Calculated properties

According to PBEsol, a (100) slab of MnCo5Ga2 (space group I4/mmm, no. 139) (8.0 Å thick film) has a net spin moment of 1.16 μB per atom.

According to r2SCAN+D3(BJ), a Bi(Re) center in Nb2WReSe8 (space group Pmm2, no. 25) (1 of 4 replaced) (remark: doubtful) has an electronic DOS in a window of about ±0.4 eV centered on the Fermi energy of 0.308 states/eV per atom, a total magnetic moment per cell of 5.991 Bohr magnetons and a largest local magnetic moment (spin contribution) of 0.521 Bohr magnetons.